Calculated properties

crystal & case & functional & remark & result \\
\hline
amorphous In-Ga-Zn oxide (In:Ga:Zn = 1:4:1) & O atom (bonded to 1 In and 2 Ga; 2.99 Å from the defect) at an O vacancy holding one H (charge +1; as H on metal; the missing O was bonded to 1 In and 2 Ga; nearest metals Ga at 1.9 Å, In at 2.5 Å, Ga at 2.9 Å, Ga at 2.9 Å and Ga at 3.3 Å) & HSE06 on r2SCAN geometries & such values missed their lab check; a learned potential made the glass & NQCC C_Q for ¹⁷O 6.18 MHz \\
InGaZnO$_{4}$ (amorphous, quench rate = 270 K/ps) & O atom (bonded to 1 In and 2 Ga; to 1 In and 3 Ga without the defect; 2.96 Å from the defect) at interstitial H (charge +1; as a hydroxyl; nearest metals Ga at 2.5 Å, Ga at 2.6 Å, Ga at 2.7 Å, In at 2.8 Å and Zn at 2.8 Å) & LAK on r2SCAN geometries & such values missed their lab check; a learned potential made the glass & NQCC C_Q for ¹⁷O 3.68 MHz \\
amorphous In-Zn-O with In:Zn = 5:1 & O atom (bonded to 3 In and 1 Zn at 1.92 to 2.50 Å), pristine, quenched model 2 & LAK on r2SCAN geometries & such values missed their lab check; a learned potential made the glass & NQCC C_Q for ¹⁷O -1.45 MHz \\
a-InGaZnO (In:Ga:Zn = 4:1:1) & O atom (bonded to 3 In and 1 Zn; 3.46 Å from the defect) at interstitial H (charge -1; as a hydroxyl; nearest metals Ga at 2.3 Å, In at 2.4 Å, In at 2.6 Å, Zn at 2.7 Å and In at 2.7 Å) & HSE06 on r2SCAN geometries & such values missed their lab check; a learned potential made the glass; metals trap two of the electrons, and in HSE06 such forms are almost never as stable as charge +1 & NQCC C_Q for ¹⁷O 2.77 MHz \\
a-InGaZnO (In:Ga:Zn = 2:2:1) & O atom (bonded to 1 In and 2 Ga at 1.80 to 2.10 Å), pristine, quenched model 1 & r2SCAN with semicore states & such values missed their lab check; a learned potential made the glass & NQCC C_Q for ¹⁷O 5.12 MHz \\
amorphous In$_{2}$O$_{3}$ (a-In$_{2}$O$_{3}$) & O atom (bonded to 4 In at 2.13 to 2.20 Å), pristine, quenched model 2 & LAK on r2SCAN geometries & such values missed their lab check; a learned potential made the glass & NQCC C_Q for ¹⁷O -1.83 MHz \\
amorphous In-Ga-O with In:Ga = 1:1 & O atom (neighbours Ga at 1.89 Å (which has 4 O), In at 2.05 Å (4 O), In at 2.10 Å (5 O); 2.53 Å from the defect) at an O vacancy (charge +2; the missing O was bonded to 3 In and 1 Ga; nearest metals In at 2.2 Å, Ga at 2.3 Å, In at 2.5 Å, In at 2.6 Å and Ga at 3.8 Å) & HSE06 on r2SCAN geometries & such values missed their lab check; a learned potential made the glass & NQCC C_Q for ¹⁷O 6.34 MHz; asymmetry η$_{Q}$ of the quadrupole coupling tensor 0.47 \\
amorphous Ga-Zn-O with Ga:Zn = 1:1 & O atom (bonded to 3 Ga at 1.84 to 1.89 Å), pristine, quenched model 2 & r2SCAN with semicore states & such values missed their lab check; a learned potential made the glass & NQCC C_Q for ¹⁷O 6.14 MHz \\
amorphous In-Ga-O with In:Ga = 1:2 & O atom (bonded to 1 In and 2 Ga at 1.82 to 2.12 Å), pristine, quenched model 1 & r2SCAN meta-GGA & such values missed their lab check; a learned potential made the glass & NQCC C_Q for ¹⁷O 5.10 MHz; asymmetry η$_{Q}$ of the quadrupole coupling tensor 0.20 \\
amorphous In-Ga-Zn oxide (In:Ga:Zn = 3:1:1) & O atom (bonded to 2 In and 1 Ga; 3.79 Å from the defect) at interstitial H (charge +1; as a hydroxyl; nearest metals In at 2.5 Å, In at 2.8 Å, In at 2.9 Å, In at 3.1 Å and In at 3.1 Å) & HSE06 on r2SCAN geometries & such values missed their lab check; a learned potential made the glass & NQCC C_Q for ¹⁷O 4.86 MHz \\
a-InGaZnO (In:Ga:Zn = 5:1:6) & O atom (bonded to 2 In and 2 Zn; 3.48 Å from the defect) at an O vacancy (charge +2; the missing O was bonded to 1 In, 1 Ga and 2 Zn; nearest metals In at 2.2 Å, Zn at 2.6 Å, Zn at 2.8 Å, Ga at 2.9 Å and Zn at 3.0 Å) & LAK on r2SCAN geometries & such values missed their lab check; a learned potential made the glass; the structure isn't a minimum in HSE06 & NQCC C_Q for ¹⁷O 1.37 MHz \\
amorphous In-Ga-Zn oxide (In:Ga:Zn = 1:1:2) & O atom (bonded to 1 In, 2 Ga and 1 Zn at 1.87 to 2.22 Å), defect-free, quenched sample 3 & HSE06 on r2SCAN geometries & such values missed their lab check; a learned potential made the glass; the sign means little, as η is near 1 & NQCC C_Q for ¹⁷O -2.36 MHz \\
a-InGaZnO (In:Ga:Zn = 2:1:2) & O atom (bonded to 3 In; to 3 In and 1 Ga without the defect; 2.86 Å from the defect) at an O vacancy (charge +2; the missing O was bonded to 2 In and 2 Zn; nearest metals In at 2.4 Å, Zn at 2.7 Å, In at 2.8 Å, Zn at 3.2 Å and In at 3.6 Å) & r2SCAN meta-GGA & such values missed their lab check; a learned potential made the glass; includes a lasting rearrangement of the glass & NQCC C_Q for ¹⁷O 4.31 MHz; asymmetry η$_{Q}$ of the quadrupole coupling tensor 0.55 \\
amorphous Ga$_{2}$O$_{3}$ (a-Ga$_{2}$O$_{3}$) & O atom (bonded to 3 Ga; 3.20 Å from the defect) at an O vacancy (charge +2; the missing O was bonded to 2 Ga; nearest metals Ga at 2.4 Å, Ga at 2.7 Å, Ga at 3.0 Å, Ga at 3.3 Å and Ga at 3.5 Å) & r2SCAN meta-GGA & such values missed their lab check; a learned potential made the glass & NQCC C_Q for ¹⁷O 4.59 MHz; asymmetry η$_{Q}$ of the quadrupole coupling tensor 0.55 \\
a-InGaZnO (In:Ga:Zn = 1:1:4) & O atom (bonded to 2 In and 1 Zn; 2.84 Å from the defect) at an O vacancy holding two H (charge +2; as one H on metal and a hydroxyl; the missing O was bonded to 1 In and 3 Zn; nearest metals Zn at 1.9 Å, Zn at 2.0 Å, Zn at 2.4 Å, In at 2.6 Å and Ga at 3.1 Å) & HSE06 on r2SCAN geometries & such values missed their lab check; a learned potential made the glass & NQCC C_Q for ¹⁷O 6.26 MHz \\
a-InGaZnO (In:Ga:Zn = 2:1:1) & O atom (bonded to 3 In and 1 Zn; 3.12 Å from the defect) at an O vacancy holding one H (charge -1; as H on metal; the missing O was bonded to 3 In and 1 Zn; nearest metals Zn at 1.9 Å, In at 2.2 Å, In at 2.2 Å, In at 2.8 Å and Zn at 3.5 Å) & r2SCAN meta-GGA & such values missed their lab check; a learned potential made the glass; it may ionize in a larger cell; metals trap two of the electrons, and in HSE06 such forms are almost never as stable as charge +1 & NQCC C_Q for ¹⁷O 1.95 MHz; asymmetry η$_{Q}$ of the quadrupole coupling tensor 0.67 \\
a-InGaZnO (In:Ga:Zn = 5:1:3) & O atom (bonded to 3 In at 2.07 to 2.16 Å), pristine, quenched model 2 & r2SCAN with semicore states & such values missed their lab check; a learned potential made the glass & NQCC C_Q for ¹⁷O 4.09 MHz \\
amorphous Ga-Zn-O with Ga:Zn = 1:2 & O atom (bonded to 1 Ga and 2 Zn; 2.75 Å from the defect) at an O vacancy (charge 0; the missing O was bonded to 4 Zn; nearest metals Zn at 1.5 Å, Zn at 1.5 Å, Zn at 1.8 Å, Ga at 2.9 Å and Zn at 3.0 Å) & HSE06 on r2SCAN geometries & such values missed their lab check; a learned potential made the glass & NQCC C_Q for ¹⁷O 5.02 MHz \\
amorphous In-Ga-O with In:Ga = 2:1 & O atom (bonded to 2 In and 1 Ga; 3.49 Å from the defect) at an O vacancy holding one H (charge -1; as H on metal; the missing O was bonded to 2 In and 1 Ga; nearest metals In at 1.4 Å, In at 1.9 Å, Ga at 2.2 Å, In at 3.4 Å and In at 3.4 Å) & LAK on r2SCAN geometries & such values missed their lab check; a learned potential made the glass; metals trap two of the electrons, and in HSE06 such forms are almost never as stable as charge +1 & NQCC C_Q for ¹⁷O 5.48 MHz \\
amorphous Ga-Zn-O with Ga:Zn = 5:1 & O atom (neighbours Ga at 1.83 Å (which has 4 O), Ga at 1.90 Å (3 O), Zn at 1.99 Å (4 O); 3.01 Å from the defect) at an O vacancy (charge 0; the missing O was bonded to 2 Ga and 1 Zn; nearest metals Ga at 1.6 Å, Ga at 1.8 Å, Zn at 2.5 Å, Ga at 3.0 Å and Ga at 3.3 Å) & HSE06 on r2SCAN geometries & such values missed their lab check; a learned potential made the glass & NQCC C_Q for ¹⁷O 5.12 MHz; asymmetry η$_{Q}$ of the quadrupole coupling tensor 0.76 \\
a-InGaZnO (In:Ga:Zn = 3:1:2) & O atom (bonded to 3 In and 1 Ga at 1.85 to 2.42 Å), pristine, quenched model 1 & HSE06 on r2SCAN geometries & such values missed their lab check; a learned potential made the glass & NQCC C_Q for ¹⁷O -4.13 MHz \\
amorphous In-Ga-Zn oxide (In:Ga:Zn = 4:2:3) & O atom (bonded to 1 In and 3 Zn at 1.96 to 2.20 Å), defect-free, quenched sample 5 & HSE06 on r2SCAN geometries & such values missed their lab check; a learned potential made the glass & NQCC C_Q for ¹⁷O 1.46 MHz \\
amorphous In-Zn-O with In:Zn = 1:5 & O atom (bonded to 1 In and 3 Zn; 3.19 Å from the defect) at an O vacancy holding one H (charge +1; as H on metal; the missing O was bonded to 4 Zn; nearest metals Zn at 1.9 Å, Zn at 2.0 Å, Zn at 2.0 Å, Zn at 2.8 Å and Zn at 3.1 Å) & LAK on r2SCAN geometries & such values missed their lab check; a learned potential made the glass & NQCC C_Q for ¹⁷O -1.65 MHz \\
amorphous In-Ga-Zn oxide (In:Ga:Zn = 10:1:1) & O atom (bonded to 3 In and 1 Ga at 1.89 to 2.31 Å), defect-free, quenched sample 3 & r2SCAN with semicore states & such values missed their lab check; a learned potential made the glass; the sign means little, as η is near 1 & NQCC C_Q for ¹⁷O -2.18 MHz \\
amorphous In-Zn oxide (In:Zn = 2:1) & O atom (bonded to 2 In and 1 Zn; 3.98 Å from the defect) at an O vacancy holding one H (charge -1; as H on metal; the missing O was bonded to 3 In; nearest metals In at 1.5 Å, In at 2.1 Å, In at 2.4 Å, Zn at 2.4 Å and In at 3.6 Å) & HSE06 on r2SCAN geometries & such values missed their lab check; a learned potential made the glass; it may ionize in a larger cell; metals trap two of the electrons, and in HSE06 such forms are almost never as stable as charge +1; includes a lasting rearrangement of the glass & NQCC C_Q for ¹⁷O -3.94 MHz \\
a-InGaZnO (In:Ga:Zn = 1:3:2) & O atom (bonded to 1 In, 1 Ga and 1 Zn; 3.84 Å from the defect) at an O vacancy (charge +2; the missing O was bonded to 1 In, 1 Ga and 1 Zn; nearest metals Zn at 1.7 Å, Ga at 2.0 Å, In at 2.3 Å, Ga at 2.6 Å and Ga at 2.8 Å) & HSE06 on r2SCAN geometries & such values missed their lab check; a learned potential made the glass & NQCC C_Q for ¹⁷O 6.21 MHz \\
a-InGaZnO (In:Ga:Zn = 2:3:1) & O atom (bonded to 2 Ga and 1 Zn; to 2 Ga and 2 Zn without the defect; 2.59 Å from the defect) at interstitial H (charge -1; as H on metal; nearest metals Zn at 1.6 Å, Ga at 2.6 Å, Ga at 2.7 Å, Ga at 3.1 Å and Ga at 3.1 Å) & HSE06 on r2SCAN geometries & such values missed their lab check; a learned potential made the glass; usually not the lowest form at this charge & NQCC C_Q for ¹⁷O 5.09 MHz \\
amorphous Ga-Zn oxide (Ga:Zn = 1:5) & O atom (bonded to 4 Zn; 3.00 Å from the defect) at an O vacancy holding one H (charge -1; as H on metal; the missing O was bonded to 1 Ga and 2 Zn; nearest metals Zn at 1.8 Å, Zn at 2.1 Å, Zn at 2.7 Å, Zn at 2.7 Å and Ga at 2.9 Å) & r2SCAN meta-GGA & such values missed their lab check; a learned potential made the glass; metals trap two of the electrons, and in HSE06 such forms are almost never as stable as charge +1 & NQCC C_Q for ¹⁷O 1.29 MHz; asymmetry η$_{Q}$ of the quadrupole coupling tensor 0.64 \\
amorphous In-Ga oxide (In:Ga = 3:1) & O atom (bonded to 4 In at 2.08 to 2.35 Å), defect-free, quenched sample 3 & r2SCAN with semicore states & such values missed their lab check; a learned potential made the glass & NQCC C_Q for ¹⁷O 4.10 MHz \\
a-InGaZnO (In:Ga:Zn = 2:1:3) & O atom (bonded to 3 In; to 4 In without the defect; 3.02 Å from the defect) at an O vacancy holding one H (charge -1; as H on metal; the missing O was bonded to 2 In and 2 Zn; nearest metals Zn at 1.9 Å, In at 1.9 Å, Zn at 2.3 Å, In at 2.6 Å and Zn at 3.7 Å) & HSE06 on r2SCAN geometries & such values missed their lab check; a learned potential made the glass; it may ionize in a larger cell; metals trap two of the electrons, and in HSE06 such forms are almost never as stable as charge +1 & NQCC C_Q for ¹⁷O 3.66 MHz \\
amorphous In-Zn oxide (In:Zn = 1:3) & O atom (bonded to 2 In and 2 Zn; 2.84 Å from the defect) at an O vacancy holding one H (charge +1; as H on metal; the missing O was bonded to 1 In and 3 Zn; nearest metals Zn at 1.9 Å, Zn at 1.9 Å, Zn at 2.5 Å, In at 2.7 Å and In at 3.3 Å) & HSE06 on r2SCAN geometries & such values missed their lab check; a learned potential made the glass; the structure isn't a minimum in HSE06 & NQCC C_Q for ¹⁷O -2.45 MHz \\
amorphous Ga-Zn oxide (Ga:Zn = 2:1) & O atom (bonded to 3 Ga; 2.75 Å from the defect) at an O vacancy holding two H (charge 0; as two H on metals; the missing O was bonded to 3 Ga; nearest metals Ga at 1.6 Å, Ga at 2.2 Å, Ga at 3.1 Å, Zn at 3.2 Å and Ga at 3.3 Å) & HSE06 on r2SCAN geometries & such values missed their lab check; a learned potential made the glass & NQCC C_Q for ¹⁷O 5.70 MHz \\